[r²SCAN] SnRu₂Lu (Fm3̄m): magnetic moment = 0.00 μ_B/atom
[r²SCAN+U] MnGeO2(BO3) (P21/c): maximum local magnetic moment = 3.31 Bohr magnetons, saturation magnetic polarisation Js = 0.00 T, energy advantage of parallel spin alignment over the best alternative arrangement = -20 meV per magnetic atom
[r²SCAN] TiZn₂Sr₂N₄ (P1̄): volume = 14.8 A^3/atom
[HSE] RuScBiKO₆ (R3): magnetic moment = 0.00 μ_B/atom
[r²SCAN+U] NiCuO₂ (C2/m): volume = 9.3 A^3/atom
[r²SCAN] WCu₄O₅ (P4₂nm): magnetic moment = 0.00 μ_B/atom
[r²SCAN+U] VCrO₃ (R32): maximum local magnetic moment = 2.39 Bohr magnetons, saturation magnetic polarisation Js = 0.00 T, energy advantage of parallel spin alignment over the best alternative arrangement = -35 meV per magnetic atom
[r²SCAN] Ba2CrNb4O9 (Pmmm): bulk elastic modulus = 192 GPa
[GGA-PBEsol] CoFeLu₂C₂ (Pmmm): magnetic moment = 0.00 μ_B/atom
[r²SCAN+rVV10] PdCr₄ (I4/mmm): mass per unit volume = 7.63 g/cc, energy relative to competing phases = 106 meV/atom, E_coh = 3.84 eV/atom, N(EF) = 0.54 per eV per atom
[r²SCAN] Hf₂PbSrO₆ (R3): volume = 13.9 A^3/atom
[r²SCAN+rVV10] MoVScO₇ (R3m): computed E_gap = 2.93 eV